cubic Y2O3 [Ia-3], Hf–N defect pair (Hf_{Y}–N_{O}), charge -1, spin 1/2, on the Y site with 6 O at a mean 2.28 Å, about C1 symmetry, nucleus: Y with 6 O at 2.24 to 2.38 Å, 3.81 Å from the atom with the most spin by PBEsol on HSE06 geometries (remark: hardly checked against measurements for such a metal; the orbital term is left out, and may be large; the isotropic part lacks core polarization) -> isotropic ⁸⁹Y hyperfine coupling a -22.9 MHz, axial ⁸⁹Y hyperfine coupling b (A∥ = a + 2b) -2.29 MHz